| Formula | Symmetry | Functional | Ga magnetic moment [μB] | Bi magnetic moment [μB] |
|---|---|---|---|---|
| Y₅GaBi₂ | Pbam | r2SCAN+rVV10 | -0.09 | -0.04 |